Computed values

crystal	space group	case	functional	remark	result	experiment
Ag<sub>2</sub>LiCl<sub>2</sub>Br	P3m1, No. 156	neutral Li vacancy, supercell size: 24 atoms	GGA-PBEsol	doubtful	net μ<sub>spin</sub> per cell 0.388 Bohr magnetons; highest spin magnetic moment among all atomic sites 0.067 Bohr magnetons	-
D022 VAl3	I4/mmm	Si substituting for Al (site 2 of 2), 1 in 27	GGA-PBE	-	ΔE<sub>sub</sub> 0.15 eV	-
CsCl-type MgRh	Pm-3m, No. 221	neutral B at an interstitial site, supercell size: 32 atoms	LDA	-	density of states within about 0.4 eV of the Fermi energy 0.556 states/eV per atom	-
ScTaC<sub>2</sub>(11-20) slab	R-3m, No. 166	film thickness 4.8 Å	PET-MAD-S 1.6 (machine-learned potential)	-	surface energy γ 3.55 J m⁻²	-
PdSeS	Pca2<sub>1</sub>, No. 29	-	GGA-PBEsol	-	unit-cell edge length a 7.574 Å; lattice constant b 5.703 Å; c 5.601 Å	-
SnSi<sub>2</sub>Ge<sub>3</sub>(100) slab	I-4m2, No. 119	hydrogen-terminated film, 6.1 Å thick	HSEsol	-	computed bandgap energy 1.67 eV	-
Li4OI2	I4/mmm	sheet, 3 layers	PBE+D3(BJ)	-	cleavage energy E<sub>cl</sub> 0.41 J m⁻²	-
ZrTiO<sub>4</sub> (zirconium titanate)	Pmn2<sub>1</sub>, No. 31	(100) facet, film thickness 7.8 Å	GGA-PBEsol	-	mean nearest-neighbour distance 1.848 Å; distance between the top and bottom atomic planes of the slab 6.207 Å; closest atom–atom distance 1.788 Å	-
Si<sub>5</sub>CGe<sub>4</sub>(11-20) slab	R3m, No. 160	film thickness 5.6 Å	GGA-PBEsol	-	surface energy γ 0.83 J m⁻²	-
HfZrCN	R3m, No. 160	-	GGA-PBE	-	density of states within about 0.2 eV of the Fermi energy 0.236 states/eV per atom; mean magnitude of the group velocity on the Fermi surface 8.655 10⁵ m/s	-
Te (tellurium)	Pm-3m, No. 221	(001) facet, film thickness 12.8 Å	GGA-PBE	-	surface energy γ 0.14 J m⁻²	-
CuAlTe<sub>2</sub> (copper aluminum ditelluride)	R-3m, No. 166	neutral Cu on the Al site, supercell size: 28 atoms	PBE+D3	-	density of states within about 0.4 eV of the Fermi energy 0.450 states/eV per atom	-
Si<sub>5</sub>GeSn<sub>4</sub>	Cm, No. 8	-	r²SCAN	-	unit-cell edge length a 21.68 Å; lattice constant b 4.151 Å; c 5.920 Å; conventional unit-cell parameter β 105.4 deg	-
CrSBr (chromium sulfide bromide)	Pmmn, No. 59	nanosheet, 1-layer	r²SCAN	-	conduction band minimum below the vacuum level 5.36 eV	-
NiCuO4	Imma	(110) surface, 4.0 Å film	r²SCAN	-	highest spin magnetic moment among all atomic sites 0.371 Bohr magnetons	-
SnSiO<sub>4</sub>	P-42<sub>1</sub>m, No. 113	-	HSE03	-	computed minimum vertical band gap 3.677 eV	-
AgIn	P3m1, No. 156	-	GGA-PBE	-	density of states within about 0.2 eV of the Fermi energy 0.340 states/eV per atom; mean magnitude of the group velocity on the Fermi surface 10.21 10⁵ m/s	-
SnHfO<sub>3</sub>	R-3, No. 148	-	HSE06@PBE	-	computed bandgap energy 3.10 eV	-
Ca<sub>3</sub>Zr<sub>3</sub>Sn<sub>2</sub>C<sub>2</sub>	P-4m2, No. 115	-	GGA-PBE	-	density of states within about 0.4 eV of the Fermi energy 0.460 states/eV per atom	-
Nb3Ag	P2/m	neutral Ag-on-Nb antisite (site 1 of 2), 32-atom cell	r²SCAN	-	density of states within about 0.4 eV of the Fermi energy 0.801 states/eV per atom	-
GaTe (gallium telluride)	R3m, No. 160	-	r2SCAN+D3(BJ)	-	orientationally averaged effective hole mass (harmonic average) 0.237 m_0	GaTe (monoclinic, C2/m): hole mass = 1.34 m_e
ZnCuSn<sub>6</sub>O<sub>8</sub>	I4mm, No. 107	-	rev-vdW-DF2	-	formation energy per atom -1.28 eV/atom	-
Sn<sub>2</sub>GeSeTe<sub>2</sub>	P2<sub>1</sub>/m, No. 11	-	GGA-PBE	-	V/N 29.5 Å³/atom	-
MgO (magnesium oxide)	Fm-3m, No. 225	Cu substitutional on Mg, substituted fraction x = 1/27	r²SCAN	-	net μ<sub>spin</sub> per cell 0.999 Bohr magnetons; highest spin magnetic moment among all atomic sites 0.640 Bohr magnetons	-
InAl<sub>4</sub>P<sub>5</sub>	Cm, No. 8	neutral Al self-interstitial, supercell size: 30 atoms	GGA-PBE	doubtful	net μ<sub>spin</sub> per cell 0.338 Bohr magnetons; highest spin magnetic moment among all atomic sites 0.008 Bohr magnetons	-
IrSbS(100) slab	Pmn2<sub>1</sub>, No. 31	film thickness 3.8 Å	LDA	-	ionisation energy 4.99 eV	-
Zn<sub>4</sub>S<sub>3</sub>Se(11-20) slab	P3m1, No. 156	film thickness 5.7 Å	HSE	-	conduction band minimum below the vacuum level 3.01 eV	-
BiVN<sub>2</sub>F<sub>2</sub>(010) slab	Cmmm, No. 65	film thickness 7.5 Å	GGA-PBE	doubtful	near-E<sub>F</sub> spin polarization 57.92 %	-
Ni<sub>3</sub>RuSi<sub>8</sub>	Pm-3m, No. 221	-	GGA-PBE	-	ΔE<sub>mix</sub> vs. Fm-3m NiSi<sub>2</sub> and Fm-3m RuSi<sub>2</sub> -51.18 meV atom⁻¹	-
Na<sub>2</sub>HgO<sub>2</sub>	-	slab model of the (110) surface, thickness ≈ 7 Å	PBE+D3(BJ)	-	conduction band minimum below the vacuum level 2.91 eV	-
CsTlP<sub>2</sub>S<sub>6</sub>(100) slab	Imm2, No. 44	film thickness 7.1 Å	GGA-PBEsol	-	conduction band minimum below the vacuum level 3.89 eV	-
LiFeP(100) slab	P4/nmm, No. 129	film thickness 9.2 Å	r2SCAN+rVV10	doubtful	density of states within about 0.2 eV of the Fermi energy 0.545 states/eV per atom	-